Calculated properties

(1 0 0)-oriented Ca$_{2}$Pd$_{2}$Cu surface (space group Immm), d$_{slab}$ = 6.4 Å by DFT (PBEsol) -> surface energy 1.1 J/m2